First-principles data

Ag4 Pd1 Sr1 (space group P-6m2) was studied in HISS+SOC, where its computed electronic band gap equals 0.0 eV.

C15 NbCr2 (space group Fd-3m) was studied in OFR2, where its computed electronic band gap equals 0.0 eV.

Within HSE, Mg1 Ni1 Zn1 (space group Imma) is found to have a computed electronic band gap of 0.0 eV.

Nb1 Zn1 (space group P4/mmm) was studied in OFR2, where its computed electronic band gap equals 0.0 eV.

W3Se2Te4 (space group P-6m2) (-1.6% uniaxial strain along [0001]) was studied in HISS, where its computed electronic band gap equals 0.6 eV.

Na2 Pb1 S2 (space group P-3m1) was studied in HSE, where its computed electronic band gap equals 2.4 eV.

Hg4 S1 Se2 Te1 (space group P-4m2) (cell parameters taken from Cd4SSe2Te) was studied in HSE, where its computed electronic band gap equals 0.0 eV.

Al1 Au1 Se2 (space group R-3m) was studied in DFT-LDA, where its computed electronic band gap equals 0.8 eV.